Simulation summary

Calculations on a Sb substitutional on N in wurtzite AlN (P6_3mc, hexagonal) (charge +2, spin 1, about Cs symmetry, nucleus: Al with 4 N at 1.84 to 1.95 Å and 1 Al at 2.58 Å, 4.68 Å from the atom with the most spin, mean of 2 alike) with PBEsol on HSE06 geometries yield a net unpaired spin inside the atomic Voronoi polyhedron of 0.012 electrons.
With DFT-r2SCAN, we obtain for Be on Ga's site next to interstitial F in wurtzite GaN (P63mc) (charge 0, C1 symmetry, local vibrational mode: the highest of 5) (remark: may lie within the host's longitudinal optical band) an ω_harm of 774 cm⁻¹ and a harmonic vibrational frequency with one ¹⁴N atom 1.80 Å from the defect's Be replaced by ¹⁵N of 763 cm⁻¹.
With optB88-vdW//rev-vdW-DF2, we obtain for the reaction CH3OH* → CH3* + OH* on Ru(0001) precovered with 5.9 CH3 per nm² (1.02 nm² cell) (remark: not checked against measurements) a reaction energy with each species adsorbed separately of -0.74 eV.
Calculations on SiHI2 on Co/Si-terminated CoSi(100) with 5.1 preadsorbed I atoms/nm² (supercell area of 1.17 nm²) with optB88-vdW//rev-vdW-DF2 (remark: the same calculation in rev-vdW-DF2 missed its lab check on clean surfaces; the layer rearranges into a higher form than its reference, and a lower one may exist; the search may have missed a lower arrangement of the layer) yield an E_form (ref. HI(g), SiH4(g), H2(g)) of -1.42 eV and an E_ads − E_ads(clean surface), positive if weaker of 2.24 eV.
With DFT-r2SCAN, we obtain for Ca on Ga's site next to a vacancy of O in β-Ga2O3 (C2/m) (charge -1, on the O site with 3 Ga at 1.84 to 1.94 Å and the Ga site with 6 O at 1.94 to 2.07 Å) (remark: such values missed their lab check) an initial-state O 1s core-level binding-energy shift relative to the perfect crystal, averaged over 2 atoms 3.6 Å from the defect center of -0.41 eV and an initial-state O 1s core-level binding-energy shift relative to the perfect crystal, averaged over 2 atoms 3.7 Å from the defect center of -0.41 eV.
Calculations on the recoil ejection of CuH from the surface of initially bare Cu(110), then modified (added H: 1.4 per nm²) (kick along the outward normal to the group CuH as a whole with ligands that it shared with its neighbours, which has 7 Cu-Cu and 2 H-Cu bonds to the surface and whose Cu lies 0.51 Å below the highest atom, 0.72 nm² cell at 0 K) with DFT-r2SCAN yield a mean d_Cu-Cu to the surface prior to the kick of 2.50 Å, an average H-Cu bond length to the surface before the kick of 1.74 Å, a d_Cu–H (intragroup, before kick) of 1.70 Å, a net Bader (AIM) charge on the group in the pre-recoil state of -0.18 e, a q(Cu) of the kicked atom (Bader partitioning, before recoil) of 0.09 e and a pre-recoil average Bader net charge of the copper atoms bonded to it of 0.02 e.
Calculations on the reaction TiI4(g) + 2 SiHCl3(g) + 2 H2(g) → TiSi(s) + SiCl4(g) + 2 HCl(g) + 4 HI(g) with ωB97M(2) with measured sublimation enthalpies and rev-vdW-DF2's formation energy of the solid (remark: the same calculation in ωB97M-V missed its lab check) yield an enthalpy of reaction at 298 K of 4.06 eV.
Calculations on a C interstitial adjacent to a Ti substitutional on Si in 4H-SiC (P6_3mc, hexagonal) (4H polytype, charge -1, spin 1/2, on the quasi-cubic site of Si, about Cs symmetry, nucleus: Si with 4 C at 1.71 to 1.87 Å, 1.71 Å from the atom with the most spin) with r2SCAN on HSE06 geometries yield a net unpaired spin inside the atomic Voronoi polyhedron of 0.006 electrons.
With DFT-r2SCAN, we obtain for an O atom (bonded to 4 Zn; 3.01 Å from the defect) at interstitial H (charge -1; as H on metal; nearest metals Zn at 1.7 Å, Zn at 1.8 Å, Zn at 2.8 Å, Zn at 3.1 Å and In at 3.5 Å) in In-Zn-O in the amorphous phase (In:Zn at. ratio 1:1) (remark: not checked against measurements; a learned potential made the glass; usually not the lowest form at this charge; without the cell's charged background, about 0.2 eV higher per unit of positive charge; with the core hole its sign may differ) an O 1s XPS binding energy shift (initial-state approximation) referenced to the mean of all O sites in the defect-free film of 0.27 eV and a defect-induced initial-state shift in the O 1s binding energy of the same atom of -0.14 eV.
Calculations on Ca on Zr's site next to Ta on Zr's site in monoclinic ZrO2 (P21/c) (charge -2, spin 1/2, about C1 symmetry, nucleus: Zr with 7 O at 2.07 to 2.27 Å, 3.46 Å from the atom with the most spin) with PBEsol on HSE06 geometries yield a net unpaired spin inside the atomic Voronoi polyhedron of 0.033 electrons.
Calculations on SiBrN(CH3)2* → SiN(CH3)2* + Br* on the Si-terminated Mo5Si3(110) surface with rev-vdW-DF2 (remark: not checked against measurements) yield a reaction energy with each species adsorbed separately of -0.68 eV.
With DD-r2SCAN, we obtain for H at an interstitial site adjacent to a Sn substitutional on In in zinc-blende InP (most stable configuration of each charge state) (remark: the pair may not be bound) a lowest principal value of the force dipole tensor at defect charge q = +2, Fermi level at the top of the valence band (positive when it dilates the crystal) of 6.2 eV, a median eigenvalue of P_ij for q = +2 and E_F = E_v (positive = lattice expansion) of 6.4 eV and a P_1 in the +2 charge state for E_F = E_v (elastic dipole principal values ordered P_1 ≥ P_2 ≥ P_3, positive for dilatation of the crystal) of 9.6 eV.
Calculations on the reaction Nb-O + H2 → Nb-H + H-O of one molecule with one Nb-O bond in glassy Nb2O5 (attack at the Nb of one NbO7 unit, 1.89 Å bond taken as typical, leaving O shared by 2 Nb with a bridging angle of 139°) with transition-state theory on r2SCAN+rVV10 (remark: not checked against measurements; a learned potential made the glass; other bonds change too; may be several orders of magnitude too high; the search is unsure in glasses with a metal; reducing the cations instead may be far more favourable; the attacked bond doesn't fully break; no tunnelling or back reaction) yield a base-10 logarithm of the unimolecular rate constant in s⁻¹ for reaction of the pre-reactive complex at 25 °C of -20.3 and a log₁₀ of the pseudo-first-order rate constant per bond in s⁻¹, in equilibrium with gas at 1 bar and 25 °C of -27.2.
Calculations on a single Ta-for-W substitution in a freestanding 2H-WS2 monolayer strained in plane to ε_xx = ε_yy = +4% with DFT-HSE06 yield a favored charge state with the Fermi energy at the gap centre of -1 e, a largest stable q (signed) of 0.00 e and a most negative stable charge state of -1 e.
With HSE06 on r2SCAN geometries, we obtain for a Ga atom (with a share of the trapped electrons; neighbours O at 1.87, 1.92 and 1.96 Å; nearest metal In at 3.07 Å; 1.59 Å from the defect) at an O vacancy (charge 0; the missing O was bonded to 2 In and 2 Ga; nearest metals Ga at 1.6 Å, In at 2.0 Å, In at 2.2 Å, Ga at 2.2 Å and Zn at 3.5 Å) in amorphous indium gallium zinc oxide with an atomic ratio of In:Ga:Zn = 2:3:1 (remark: such values missed their lab check; a learned potential made the glass) a nuclear quadrupole coupling constant C_Q of ⁷¹Ga of 7.9 MHz and an EFG asymmetry parameter η of 0.63.
Calculations on the polar Pca2₁ phase of ZrO2 with 6.25 cat.% In and compensating vacancies on 1.56% of O sites (-2% biaxial strain relative to the polar phase's (001) plane, lowest-energy orientation for this phase, one Zr30In2O63 SQS cell) with HSE06 on r2SCAN+rVV10 geometries (remark: not checked against measurements) yield an energy above the polar Pca2_1 film of -22.1 meV per formula unit.